Calculated properties

We ran r2SCAN with HSE06 band edges on Nb on Ti's site in Zn2Ti3O8 (P4332) (remark: further charges may be stable) and found that its number of singly occupied orbitals in the +1 charge state is 0.00 and its number of singly occupied orbitals in the 0 charge state is 1. We ran r2SCAN with HSE06 band edges on a vanadium self-interstitial in Ca1 O6 V2 (#12) and found that its number of singly occupied orbitals in the -1 charge state is 4.